Relaxed structures from a DFT study of Al on Hf's site next to a vacancy of O in HfO2 (P21/c)

They can include metastable forms and reference structures, such as a clean host or a free molecule. Learned potentials proposed many of the starting structures, and made any amorphous part.

A periodic cell (AlHf47O95, charge -2, net moment 1 μB), relaxed in HSE06:
143
Lattice="-4.2489 10.3633 -5.2169 4.2489 10.3633 5.2169 11.0918 -5.1816 -5.2374" pbc="T T T"
Al 7.936 5.357 -8.823
O 6.289 6.388 -8.056
O 6.653 8.983 -7.729
O 8.477 0.889 -7.052
O 8.51 6.025 -7.099
O 3.379 6.075 -7.067
O 8.494 11.241 -7.035
Hf 5.135 4.922 -6.8
Hf 5.101 10.141 -6.761
Hf 7.241 2.421 -6.401
Hf 7.337 7.501 -6.374
Hf 2.207 7.546 -6.319
O 8.973 -1.663 -6.01
O 3.864 3.509 -5.992
O 9.006 3.48 -6.031
O 9.028 8.641 -6.043
O -1.186 8.658 -6.027
O 3.907 8.656 -6.019
O 10.703 -3.744 -5.536
O 10.85 1.269 -5.357
O 10.858 6.439 -5.358
O 5.764 6.457 -5.377
O 5.756 11.639 -5.351
O 5.715 1.263 -5.34
O 0.65 6.435 -5.348
O 0.617 11.617 -5.338
O 10.887 11.677 -5.344
O 6.234 3.943 -5.147
O 1.121 9.113 -5.109
O 6.226 9.121 -5.122
O 8.077 6.869 -4.467
O 8.045 1.713 -4.43
O 2.956 6.883 -4.429
O -2.272 11.981 -4.417
O 2.942 12.073 -4.435
O 8.081 12.093 -4.409
Hf 9.813 -2.438 -4.157
Hf 4.659 2.804 -4.163
Hf 9.74 2.792 -4.16
Hf 4.673 7.99 -4.158
Hf 9.771 7.997 -4.15
Hf -0.464 8.017 -4.134
Hf -0.551 13.117 -4.131
Hf 4.657 13.173 -4.147
Hf 9.884 13.246 -4.041
Hf 6.903 0.215 -3.715
Hf 11.977 0.217 -3.713
Hf 1.758 5.398 -3.699
Hf 6.88 5.405 -3.724
Hf 11.985 5.39 -3.709
Hf 1.761 10.581 -3.703
Hf 6.897 10.603 -3.722
Hf 11.979 10.657 -3.689
Hf 6.893 15.772 -3.701
O 8.601 -0.89 -3.411
O 3.456 4.279 -3.387
O 8.582 4.298 -3.414
O -1.633 9.499 -3.415
O 3.473 9.481 -3.415
O 8.566 9.459 -3.415
O 3.457 14.659 -3.412
O 8.599 14.691 -3.434
O 10.405 6.506 -2.752
O 5.316 1.332 -2.732
O 10.432 1.318 -2.742
O 0.206 6.525 -2.728
O 5.307 6.501 -2.747
O 10.336 11.617 -2.712
O 0.199 11.695 -2.73
O 5.303 11.697 -2.748
O 5.29 16.872 -2.739
O 5.786 -1.344 -2.505
O 0.655 3.846 -2.495
O 5.784 3.843 -2.514
O 10.902 3.841 -2.501
O 0.687 9.032 -2.491
O 5.777 9.018 -2.501
O 10.888 9.013 -2.51
O 0.657 14.21 -2.493
O 5.774 14.213 -2.503
O 2.517 0.882 -1.837
O 7.624 0.872 -1.813
O 2.509 6.054 -1.81
O 7.622 6.06 -1.837
O 12.706 6.059 -1.837
O 2.51 11.248 -1.819
O 7.595 11.224 -1.808
O 2.498 16.441 -1.837
Hf 4.229 -0.212 -1.54
Hf 4.206 4.937 -1.522
Hf -0.919 4.965 -1.519
Hf 9.343 4.963 -1.541
Hf -0.895 10.128 -1.525
Hf 4.223 10.144 -1.537
Hf 9.332 10.147 -1.527
Hf -0.882 15.341 -1.505
Hf 4.212 15.339 -1.533
Hf 1.289 2.338 -1.088
Hf 6.436 2.371 -1.095
Hf 11.618 2.395 -1.059
Hf 6.434 7.543 -1.098
Hf 1.325 7.553 -1.087
Hf 11.556 7.569 -1.103
Hf 1.319 12.742 -1.089
Hf 6.443 12.742 -1.097
Hf 1.349 17.941 -1.071
O 3.006 3.455 -0.769
O 8.143 3.478 -0.806
O 13.315 3.495 -0.785
O 8.136 8.633 -0.803
O 3.039 8.652 -0.793
O 3.029 13.842 -0.803
O 4.866 6.423 -0.125
O 9.985 6.442 -0.133
O 4.88 11.619 -0.143
O 5.323 3.898 0.112
O 10.466 3.933 0.105
O 0.239 3.955 0.12
O 0.242 9.097 0.119
O 5.345 9.096 0.12
O 10.451 9.11 0.105
O 0.23 14.318 0.119
O 5.339 14.289 0.111
O 0.285 19.692 0.257
O 2.158 17.226 0.742
O 2.076 6.887 0.799
O 7.178 6.876 0.783
O 12.293 6.908 0.782
O 2.07 12.076 0.791
O 7.192 12.073 0.784
Hf 3.777 8 1.103
Hf 8.894 7.981 1.072
Hf 3.775 13.184 1.086
Hf 5.984 5.382 1.511
Hf 6.01 10.583 1.508
O 2.592 4.289 1.831
O 2.609 9.488 1.822
O 7.72 9.477 1.801
O 2.592 14.664 1.818
O 4.462 11.687 2.438
O 4.435 6.516 2.49
O 4.919 9.036 2.757
Hf 3.364 10.186 3.749

A periodic cell (AlHf47O95, charge +1), relaxed in HSE06:
143
Lattice="-4.2489 10.3633 -5.2169 4.2489 10.3633 5.2169 11.0918 -5.1816 -5.2374" pbc="T T T"
Al 7.642 5.027 -8.622
O 6.198 6.364 -8.033
O 6.666 8.965 -7.759
O 6.665 3.817 -7.665
O 8.504 6.118 -7.311
O 8.505 11.228 -7.07
O 8.474 0.879 -7.038
O 3.371 6.074 -7.047
Hf 5.109 10.121 -6.772
Hf 5.062 4.973 -6.746
Hf 7.329 7.505 -6.384
Hf 7.297 2.353 -6.278
Hf 2.188 7.57 -6.314
O 9.061 -1.73 -6.04
O 3.891 3.474 -5.99
O 8.995 3.517 -6.023
O 9.015 8.638 -6.033
O -1.209 8.66 -6.02
O 3.904 8.657 -6.021
O 10.85 1.267 -5.358
O 5.752 6.446 -5.37
O 10.848 6.43 -5.38
O 5.746 11.621 -5.362
O 5.739 1.242 -5.326
O 0.623 6.464 -5.34
O 10.853 11.63 -5.346
O 0.605 11.658 -5.326
O 6.202 3.918 -5.085
O 1.099 9.131 -5.114
O 6.231 9.097 -5.136
O 11.297 14.401 -4.971
O 8.098 6.804 -4.525
O 8.066 12.05 -4.464
O 8.073 1.703 -4.427
O 2.957 6.885 -4.436
O 2.926 12.094 -4.429
Hf 9.841 -2.452 -4.166
Hf 4.668 7.988 -4.156
Hf 9.762 7.969 -4.161
Hf 4.644 2.795 -4.124
Hf 9.781 2.813 -4.147
Hf -0.502 8.03 -4.138
Hf 4.663 13.176 -4.146
Hf 9.756 13.176 -4.135
Hf -0.253 13.269 -4.1
Hf 6.908 0.187 -3.704
Hf 12.003 0.203 -3.731
Hf 1.752 5.429 -3.719
Hf 6.88 5.385 -3.706
Hf 12.012 5.381 -3.708
Hf 1.774 10.576 -3.707
Hf 6.876 10.573 -3.725
Hf 11.968 10.579 -3.713
Hf 6.881 15.762 -3.712
O -1.733 9.526 -3.455
O 8.619 -0.914 -3.432
O 3.423 4.254 -3.351
O 8.579 4.281 -3.395
O 8.572 9.446 -3.416
O 3.468 9.477 -3.416
O 8.556 14.619 -3.379
O 3.487 14.694 -3.42
O 10.451 1.313 -2.753
O 0.193 11.739 -2.752
O 5.328 1.324 -2.723
O 0.197 6.543 -2.733
O 5.295 6.489 -2.736
O 10.448 6.504 -2.745
O 5.306 11.688 -2.75
O 10.412 11.692 -2.728
O 5.315 16.885 -2.738
O 0.642 3.883 -2.557
O 5.79 -1.328 -2.507
O 5.765 3.843 -2.48
O 10.91 3.843 -2.513
O 5.781 9.019 -2.508
O 10.903 9.026 -2.517
O 0.614 9.065 -2.509
O 5.786 14.209 -2.511
O 0.722 14.252 -2.497
O 2.497 0.913 -1.766
O 7.646 0.863 -1.824
O 2.49 6.042 -1.807
O 7.641 6.089 -1.845
O 12.775 6.067 -1.827
O 2.496 11.231 -1.821
O 7.628 11.249 -1.843
O 2.517 16.465 -1.808
Hf -0.928 10.172 -1.565
Hf 4.211 -0.195 -1.53
Hf -0.917 4.991 -1.527
Hf 4.199 4.966 -1.524
Hf 9.348 4.971 -1.538
Hf 4.219 10.147 -1.533
Hf 9.334 10.143 -1.544
Hf -0.897 15.324 -1.512
Hf 4.235 15.347 -1.536
Hf 1.275 2.467 -1.25
Hf 6.478 2.359 -1.119
Hf 11.576 2.369 -1.109
Hf 1.314 7.572 -1.09
Hf 6.444 7.562 -1.101
Hf 11.581 7.556 -1.107
Hf 1.33 12.731 -1.084
Hf 6.445 12.735 -1.104
Hf 1.325 17.941 -1.059
O 8.159 3.475 -0.809
O 13.302 3.472 -0.811
O 3.031 8.654 -0.797
O 8.149 8.671 -0.793
O 3.032 13.844 -0.823
O 3.017 3.388 -0.662
O -0.023 1.375 -0.148
O 4.884 6.445 -0.124
O 10.007 6.448 -0.128
O 4.874 11.627 -0.143
O 0.296 3.943 0.079
O 10.479 3.924 0.093
O 5.396 3.965 0.121
O 0.252 9.098 0.116
O 5.345 9.11 0.126
O 10.491 9.097 0.096
O 0.229 14.286 0.106
O 5.349 14.309 0.088
O 2.09 6.868 0.783
O 7.206 6.926 0.782
O 12.358 6.85 0.756
O 2.068 12.08 0.779
O 7.178 12.067 0.795
O 2.057 17.275 0.813
Hf 3.768 13.19 1.036
Hf 3.776 7.999 1.098
Hf 8.921 8.009 1.074
Hf 6.053 5.467 1.532
Hf 6.006 10.576 1.518
O 2.595 4.184 1.837
O 2.633 9.492 1.842
O 7.721 9.5 1.82
O 2.595 14.683 1.797
O 4.443 11.722 2.442
O 4.444 6.53 2.496
O 4.925 9.059 2.78
Hf 3.404 10.188 3.768

A periodic cell (AlHf47O95, charge +1), relaxed in HSE06:
143
Lattice="-4.2489 10.3633 -5.2169 4.2489 10.3633 5.2169 11.0918 -5.1816 -5.2374" pbc="T T T"
Al 7.82 5.415 -9.182
O 6.755 6.332 -7.874
O 6.583 9.009 -7.755
O 6.554 3.706 -7.673
O 8.492 0.896 -7.059
O 3.437 6.119 -7.067
O 8.454 11.194 -7.015
Hf 5.134 4.932 -6.768
Hf 5.04 10.18 -6.777
Hf 7.297 2.361 -6.32
Hf 2.186 7.561 -6.309
Hf 7.21 7.662 -6.287
O 9.037 8.518 -6.146
O 9.025 -1.696 -6.009
O 3.901 3.489 -6.028
O 8.97 3.581 -5.991
O -1.252 8.713 -5.959
O 3.884 8.687 -6.003
O 10.836 -3.888 -5.351
O 5.736 1.253 -5.357
O 10.851 6.406 -5.38
O 5.704 6.471 -5.363
O 10.862 11.637 -5.361
O 10.843 1.269 -5.349
O 0.591 6.477 -5.324
O 0.628 11.64 -5.339
O 5.74 11.619 -5.337
O 6.208 3.932 -5.095
O 1.073 9.126 -5.087
O 6.225 9.095 -5.137
O 8.139 6.707 -4.665
O 8.06 1.71 -4.435
O 2.923 6.896 -4.427
O -2.2 12.012 -4.416
O 2.944 12.086 -4.432
O 8.058 12.093 -4.415
Hf 9.801 -2.38 -4.192
Hf 9.763 7.941 -4.18
Hf 4.635 2.816 -4.142
Hf 9.75 2.814 -4.134
Hf -0.539 8.049 -4.117
Hf 4.616 7.987 -4.133
Hf -0.512 13.147 -4.142
Hf 4.655 13.194 -4.134
Hf 9.8 13.191 -4.119
Hf 6.863 0.219 -3.718
Hf 11.975 0.226 -3.714
Hf 1.734 5.405 -3.702
Hf 6.868 5.387 -3.716
Hf 12.003 5.392 -3.703
Hf 1.767 10.611 -3.721
Hf 6.875 10.6 -3.703
Hf 11.971 10.57 -3.717
Hf 6.891 15.777 -3.697
O 8.546 9.403 -3.458
O 8.571 -0.878 -3.432
O 3.453 4.302 -3.407
O 8.557 4.267 -3.371
O 3.445 9.489 -3.404
O 3.459 14.67 -3.39
O 8.605 14.705 -3.433
O -1.797 9.646 -3.277
O 10.418 6.507 -2.759
O 10.404 11.617 -2.764
O 5.295 1.344 -2.737
O 10.419 1.343 -2.732
O 0.181 6.539 -2.724
O 5.307 6.513 -2.741
O 0.152 11.682 -2.718
O 5.303 11.709 -2.728
O 5.316 16.886 -2.72
O 5.777 -1.323 -2.496
O 0.66 3.854 -2.503
O 5.778 3.862 -2.499
O 10.901 3.854 -2.507
O 0.631 9.024 -2.489
O 5.764 9.036 -2.515
O 10.896 9.006 -2.521
O 0.66 14.205 -2.501
O 5.789 14.232 -2.502
O 7.66 6.132 -1.895
O 2.509 0.895 -1.836
O 7.607 0.907 -1.834
O 2.496 6.047 -1.812
O 12.729 6.062 -1.827
O 2.482 11.243 -1.82
O 7.625 11.238 -1.844
O 2.499 16.462 -1.816
Hf 9.336 10.134 -1.554
Hf 4.217 -0.198 -1.53
Hf -0.893 4.984 -1.533
Hf 4.21 4.96 -1.525
Hf 9.336 4.972 -1.536
Hf -0.78 10.078 -1.51
Hf 4.211 10.154 -1.527
Hf -0.899 15.329 -1.541
Hf 4.209 15.351 -1.523
Hf 1.318 2.369 -1.088
Hf 6.429 2.403 -1.093
Hf 11.569 2.383 -1.08
Hf 1.342 7.527 -1.074
Hf 6.436 7.563 -1.101
Hf 11.557 7.562 -1.099
Hf 1.326 12.749 -1.095
Hf 6.442 12.746 -1.102
Hf 1.314 17.94 -1.078
O 3.025 3.46 -0.794
O 8.134 3.512 -0.779
O 13.307 3.453 -0.814
O 3.03 8.652 -0.798
O 8.136 8.668 -0.794
O 3.02 13.852 -0.795
O 4.871 6.445 -0.125
O 10.01 6.448 -0.123
O 4.863 11.633 -0.125
O 0.248 3.946 0.108
O 5.333 3.927 0.111
O 10.474 3.929 0.103
O 0.255 9.086 0.109
O 5.344 9.112 0.11
O 10.46 9.104 0.096
O 0.185 14.28 0.108
O 5.342 14.304 0.101
O 0.273 19.585 0.183
O 2.068 6.895 0.808
O 7.198 6.868 0.763
O 12.347 6.893 0.782
O 2.053 12.094 0.796
O 7.186 12.07 0.768
O 2.048 17.292 0.82
Hf 3.788 7.996 1.09
Hf 8.89 7.991 1.075
Hf 3.78 13.175 1.081
Hf 5.996 5.396 1.515
Hf 6.004 10.586 1.516
O 2.594 4.314 1.798
O 2.613 9.493 1.816
O 7.7 9.464 1.827
O 2.595 14.669 1.814
O 4.422 6.506 2.491
O 4.437 11.699 2.489
O 4.911 9.03 2.736
Hf 3.359 10.166 3.721

A periodic cell (AlHf47O95, net moment 1 μB), relaxed in HSE06:
143
Lattice="-4.2489 10.3633 -5.2169 4.2489 10.3633 5.2169 11.0918 -5.1816 -5.2374" pbc="T T T"
Al 7.685 5.046 -8.611
O 6.227 6.368 -8.042
O 6.675 3.815 -7.677
O 6.654 8.969 -7.745
O 8.483 6.043 -7.192
O 8.491 11.228 -7.051
O 8.482 0.876 -7.041
O 3.373 6.068 -7.042
Hf 5.075 4.97 -6.755
Hf 5.097 10.123 -6.767
Hf 7.329 7.504 -6.382
Hf 7.307 2.348 -6.285
Hf 2.184 7.56 -6.307
O 9.018 -1.703 -6.025
O 3.903 3.464 -6.011
O 9.008 3.485 -6.015
O -1.207 8.647 -6.015
O 9.022 8.627 -6.046
O 3.897 8.653 -6.02
O 10.881 -3.788 -5.458
O 10.849 1.267 -5.353
O 5.746 6.447 -5.378
O 10.848 6.435 -5.369
O 5.745 11.622 -5.354
O 5.741 1.243 -5.331
O 0.62 6.447 -5.335
O 0.619 11.636 -5.336
O 10.853 11.638 -5.347
O 6.208 3.921 -5.098
O 1.096 9.118 -5.105
O 6.223 9.101 -5.128
O 8.077 6.841 -4.493
O 8.064 1.702 -4.419
O 2.946 6.89 -4.432
O 2.935 12.083 -4.429
O 8.063 12.065 -4.446
Hf 9.832 -2.454 -4.166
Hf 4.66 7.992 -4.153
Hf 9.76 7.974 -4.158
Hf 4.648 2.799 -4.132
Hf 9.776 2.808 -4.143
Hf -0.497 8.017 -4.127
Hf -0.399 13.207 -4.139
Hf 4.655 13.173 -4.144
Hf 9.771 13.187 -4.139
Hf 6.899 0.187 -3.696
Hf 11.989 0.209 -3.723
Hf 1.752 5.412 -3.705
Hf 6.877 5.39 -3.711
Hf 12.003 5.39 -3.708
Hf 1.761 10.583 -3.706
Hf 6.874 10.577 -3.722
Hf 11.976 10.577 -3.707
Hf 6.875 15.761 -3.706
O 8.605 -0.908 -3.421
O 3.455 4.289 -3.396
O 8.582 4.291 -3.404
O -1.721 9.49 -3.418
O 3.466 9.481 -3.414
O 8.576 9.461 -3.421
O 8.563 14.632 -3.389
O 3.473 14.679 -3.414
O 5.318 1.326 -2.725
O 10.436 1.317 -2.743
O 0.192 6.53 -2.726
O 5.309 6.508 -2.746
O 10.427 6.508 -2.745
O 0.179 11.71 -2.748
O 5.306 11.693 -2.745
O 10.415 11.691 -2.729
O 5.308 16.878 -2.731
O 5.783 -1.335 -2.5
O 5.778 3.845 -2.494
O 10.904 3.841 -2.508
O 0.663 3.858 -2.514
O 0.636 9.047 -2.505
O 5.779 9.026 -2.503
O 10.896 9.026 -2.512
O 0.683 14.226 -2.497
O 5.779 14.21 -2.504
O 2.501 0.889 -1.786
O 7.633 0.865 -1.816
O 2.501 6.061 -1.816
O 7.63 6.075 -1.835
O 12.74 6.059 -1.826
O 2.494 11.238 -1.821
O 7.621 11.24 -1.833
O 2.499 16.446 -1.81
Hf 4.211 -0.207 -1.523
Hf -0.902 4.967 -1.516
Hf 4.211 4.967 -1.53
Hf 9.341 4.969 -1.537
Hf 4.215 10.146 -1.532
Hf 9.331 10.143 -1.539
Hf -0.909 10.154 -1.546
Hf -0.896 15.325 -1.518
Hf 4.218 15.337 -1.529
Hf 1.31 2.406 -1.147
Hf 6.455 2.367 -1.106
Hf 11.573 2.372 -1.098
Hf 1.318 7.563 -1.089
Hf 6.439 7.556 -1.096
Hf 11.568 7.559 -1.097
Hf 1.321 12.737 -1.092
Hf 6.443 12.736 -1.102
Hf 1.325 17.937 -1.065
O 3.037 3.461 -0.759
O 8.155 3.473 -0.807
O 13.299 3.469 -0.807
O 3.031 8.655 -0.795
O 8.145 8.659 -0.798
O 3.031 13.837 -0.81
O 4.876 6.441 -0.124
O 9.992 6.441 -0.124
O 4.875 11.623 -0.142
O 0.267 3.948 0.103
O 5.361 3.936 0.111
O 10.474 3.924 0.1
O 0.247 9.103 0.118
O 5.344 9.106 0.124
O 10.469 9.096 0.104
O 0.228 14.292 0.113
O 5.348 14.295 0.101
O 0.222 19.602 0.259
O 2.077 6.882 0.792
O 7.19 6.902 0.786
O 12.326 6.867 0.773
O 2.066 12.081 0.786
O 7.182 12.07 0.792
O 2.061 17.263 0.808
Hf 3.774 8 1.101
Hf 8.903 7.994 1.079
Hf 3.78 13.175 1.065
Hf 6.015 5.421 1.523
Hf 6.005 10.578 1.517
O 2.592 4.25 1.823
O 2.621 9.494 1.83
O 7.718 9.488 1.818
O 2.603 14.671 1.809
O 4.452 11.698 2.444
O 4.435 6.522 2.495
O 4.92 9.044 2.771
Hf 3.389 10.194 3.755

A periodic cell (AlHf47O95, charge -1), relaxed in HSE06:
143
Lattice="-4.2489 10.3633 -5.2169 4.2489 10.3633 5.2169 11.0918 -5.1816 -5.2374" pbc="T T T"
Al 7.801 5.186 -8.7
O 6.214 6.423 -8.014
O 6.714 3.86 -7.73
O 6.654 8.996 -7.733
O 8.489 0.885 -7.052
O 8.478 6.009 -7.1
O 3.377 6.062 -7.041
O 8.487 11.229 -7.044
Hf 5.11 4.978 -6.78
Hf 5.091 10.127 -6.763
Hf 7.328 7.51 -6.381
Hf 7.313 2.371 -6.315
Hf 2.186 7.55 -6.303
O 9.027 8.626 -6.05
O 8.981 -1.677 -6.019
O 3.916 3.466 -6.03
O 9.023 3.464 -6.012
O -1.2 8.637 -6.017
O 3.896 8.648 -6.018
O 10.73 -3.779 -5.515
O 10.85 1.264 -5.351
O 5.744 6.447 -5.37
O 10.851 6.438 -5.36
O 5.746 11.625 -5.352
O 5.745 1.252 -5.345
O 0.623 6.431 -5.334
O 0.625 11.619 -5.338
O 10.856 11.642 -5.35
O 6.22 3.927 -5.119
O 1.099 9.107 -5.1
O 6.22 9.106 -5.126
O 8.058 6.872 -4.466
O 8.055 1.706 -4.427
O 2.94 6.888 -4.422
O 2.94 12.076 -4.43
O 8.068 12.082 -4.437
Hf 9.827 -2.446 -4.159
Hf 4.659 7.988 -4.151
Hf 9.757 7.98 -4.155
Hf -0.503 13.141 -4.15
Hf 9.804 13.217 -4.15
Hf 4.655 2.801 -4.149
Hf 9.77 2.8 -4.142
Hf -0.486 8.005 -4.121
Hf 4.652 13.172 -4.145
Hf 6.894 0.193 -3.699
Hf 11.983 0.205 -3.718
Hf 1.75 5.39 -3.693
Hf 6.875 5.396 -3.713
Hf 11.991 5.395 -3.711
Hf 1.756 10.58 -3.704
Hf 6.88 10.586 -3.726
Hf 11.983 10.583 -3.706
Hf 6.875 15.765 -3.704
O 8.596 -0.901 -3.413
O 3.465 4.289 -3.404
O 8.582 4.297 -3.414
O -1.686 9.459 -3.387
O 3.471 9.485 -3.417
O 8.583 9.479 -3.427
O 8.575 14.65 -3.406
O 3.464 14.669 -3.413
O 5.312 1.328 -2.732
O 10.43 1.319 -2.739
O 0.194 6.522 -2.722
O 5.307 6.506 -2.741
O 10.407 6.514 -2.746
O 0.176 11.691 -2.739
O 5.31 11.696 -2.748
O 10.419 11.711 -2.735
O 5.304 16.875 -2.729
O 5.779 -1.339 -2.495
O 0.661 3.84 -2.495
O 5.783 3.842 -2.505
O 10.897 3.84 -2.507
O 0.666 9.034 -2.498
O 5.783 9.025 -2.507
O 10.891 9.032 -2.508
O 0.676 14.218 -2.482
O 5.775 14.212 -2.504
O 2.499 0.873 -1.82
O 7.626 0.87 -1.817
O 2.502 6.049 -1.808
O 12.705 6.047 -1.832
O 7.622 6.064 -1.832
O 2.499 11.241 -1.821
O 7.618 11.236 -1.831
O 2.493 16.436 -1.815
Hf 4.205 -0.213 -1.522
Hf 4.207 4.944 -1.521
Hf -0.895 4.95 -1.514
Hf 9.337 4.967 -1.538
Hf -0.9 10.14 -1.532
Hf 4.218 10.145 -1.537
Hf 9.33 10.147 -1.537
Hf -0.89 15.326 -1.519
Hf 4.207 15.333 -1.528
Hf 1.311 2.327 -1.051
Hf 6.44 2.37 -1.098
Hf 11.575 2.373 -1.093
Hf 6.433 7.548 -1.096
Hf 1.321 7.554 -1.088
Hf 11.561 7.561 -1.093
Hf 1.321 12.74 -1.091
Hf 6.449 12.742 -1.105
Hf 1.322 17.945 -1.073
O 3.018 3.451 -0.777
O 8.15 3.472 -0.808
O 13.289 3.472 -0.812
O 3.037 8.648 -0.803
O 8.143 8.651 -0.807
O 3.035 13.832 -0.801
O 4.868 6.431 -0.123
O 9.98 6.438 -0.125
O 4.882 11.621 -0.148
O 5.334 3.914 0.106
O 10.469 3.927 0.102
O 0.239 3.951 0.113
O 0.245 9.101 0.12
O 5.345 9.101 0.109
O 10.451 9.102 0.108
O 0.229 14.295 0.12
O 5.353 14.284 0.107
O 0.246 19.597 0.191
O 2.073 6.886 0.797
O 7.18 6.888 0.786
O 12.298 6.888 0.784
O 2.067 12.081 0.793
O 7.193 12.069 0.778
O 2.069 17.255 0.797
Hf 3.776 7.995 1.093
Hf 8.892 7.986 1.078
Hf 3.791 13.166 1.085
Hf 5.99 5.391 1.52
Hf 6.006 10.579 1.504
O 2.6 4.277 1.819
O 2.606 9.486 1.813
O 7.717 9.479 1.81
O 2.6 14.662 1.811
O 4.444 11.662 2.43
O 4.43 6.515 2.492
O 4.92 9.028 2.734
Hf 3.374 10.186 3.723

A periodic cell (AlHf47O95, net moment 1 μB), relaxed in HSE06:
143
Lattice="-4.2489 10.3633 -5.2169 4.2489 10.3633 5.2169 11.0918 -5.1816 -5.2374" pbc="T T T"
Al 7.957 5.45 -8.866
O 6.298 6.331 -8.058
O 6.643 8.958 -7.738
O 8.503 6.03 -7.102
O 8.492 0.869 -7.036
O 3.38 6.072 -7.043
O 8.481 11.228 -7.042
Hf 5.072 4.997 -6.758
Hf 5.089 10.121 -6.762
Hf 7.343 7.507 -6.367
Hf 7.323 2.331 -6.256
Hf 2.179 7.561 -6.295
O 8.987 -1.681 -6.012
O 3.902 3.483 -6.016
O 9 3.467 -6.022
O 3.895 8.649 -6.015
O 9.031 8.634 -6.048
O -1.208 8.661 -6.004
O 10.742 -3.764 -5.518
O 10.848 1.269 -5.351
O 10.854 6.445 -5.356
O 5.748 6.461 -5.377
O 5.744 11.626 -5.356
O 10.863 11.659 -5.353
O 5.742 1.237 -5.332
O 0.62 6.44 -5.336
O 0.622 11.618 -5.337
O 6.237 3.937 -5.175
O 1.103 9.107 -5.101
O 6.221 9.112 -5.122
O 11.319 14.492 -4.867
O 8.066 6.882 -4.459
O 8.056 1.698 -4.417
O 2.946 6.886 -4.427
O -2.247 12.011 -4.429
O 2.94 12.079 -4.432
O 8.057 12.087 -4.448
Hf 9.815 -2.45 -4.166
Hf 4.65 2.805 -4.152
Hf 9.767 7.995 -4.157
Hf 9.77 13.204 -4.177
Hf 9.78 2.806 -4.142
Hf -0.486 8.021 -4.114
Hf 4.66 7.995 -4.147
Hf -0.519 13.132 -4.141
Hf 4.652 13.173 -4.148
Hf 6.885 0.177 -3.684
Hf 11.984 0.209 -3.721
Hf 1.75 5.401 -3.698
Hf 6.882 5.401 -3.717
Hf 11.994 5.405 -3.713
Hf 1.761 10.584 -3.703
Hf 6.871 10.587 -3.725
Hf 11.994 10.596 -3.701
Hf 6.877 15.76 -3.708
O 8.594 -0.907 -3.412
O 3.463 4.288 -3.406
O 8.586 4.301 -3.421
O -1.693 9.492 -3.394
O 3.471 9.484 -3.41
O 8.596 9.505 -3.43
O 3.469 14.67 -3.413
O 8.623 14.661 -3.388
O 5.312 1.331 -2.73
O 10.427 1.318 -2.741
O 0.193 6.523 -2.722
O 5.311 6.511 -2.746
O 10.416 6.532 -2.742
O 0.191 11.69 -2.729
O 5.31 11.699 -2.745
O 10.474 11.827 -2.723
O 5.315 16.873 -2.732
O 5.78 -1.339 -2.496
O 0.66 3.844 -2.506
O 5.791 3.846 -2.526
O 10.898 3.844 -2.512
O 0.659 9.034 -2.497
O 5.787 9.032 -2.499
O 10.89 9.064 -2.504
O 0.663 14.208 -2.502
O 5.788 14.217 -2.508
O 2.516 0.884 -1.839
O 7.623 0.863 -1.812
O 2.503 6.052 -1.811
O 7.625 6.068 -1.839
O 12.709 6.056 -1.832
O 2.505 11.244 -1.818
O 7.628 11.253 -1.838
O 2.501 16.442 -1.822
Hf 4.214 -0.209 -1.53
Hf 4.209 4.948 -1.528
Hf -0.89 4.955 -1.511
Hf 9.337 4.971 -1.54
Hf -0.898 10.143 -1.527
Hf 4.216 10.146 -1.529
Hf 9.313 10.142 -1.529
Hf -0.889 15.334 -1.525
Hf 4.217 15.333 -1.531
Hf 1.305 2.352 -1.1
Hf 6.439 2.372 -1.098
Hf 11.562 2.371 -1.106
Hf 6.427 7.547 -1.096
Hf 1.325 7.555 -1.089
Hf 11.556 7.571 -1.093
Hf 1.322 12.742 -1.095
Hf 6.444 12.743 -1.104
Hf 1.349 17.924 -1.075
O 3.023 3.459 -0.784
O 8.155 3.474 -0.812
O 13.303 3.467 -0.829
O 3.037 8.649 -0.795
O 8.143 8.658 -0.809
O 3.035 13.839 -0.807
O 4.869 6.428 -0.127
O 9.986 6.434 -0.123
O 4.884 11.622 -0.142
O 0.244 3.95 0.112
O 5.338 3.907 0.103
O 10.481 3.926 0.1
O 0.237 9.105 0.119
O 5.343 9.095 0.129
O 10.452 9.092 0.111
O 0.236 14.311 0.117
O 5.353 14.29 0.101
O 2.067 6.895 0.802
O 7.185 6.88 0.777
O 12.305 6.879 0.783
O 2.07 12.087 0.791
O 7.2 12.065 0.774
O 2.081 17.258 0.798
Hf 3.771 8 1.106
Hf 8.891 7.977 1.078
Hf 3.786 13.174 1.074
Hf 5.99 5.384 1.506
Hf 6.012 10.579 1.51
O 2.598 4.293 1.816
O 2.617 9.506 1.815
O 7.715 9.468 1.811
O 2.601 14.67 1.81
O 4.458 11.685 2.441
O 4.44 6.515 2.488
O 4.91 9.039 2.793
Hf 3.362 10.202 3.741
